First-principles data

[WC] orthorhombic ZrNbN2 [Pmma, orthorhombic]: electronic DOS in a window of about ±0.2 eV centered on the Fermi energy = 0.450 states/eV per atom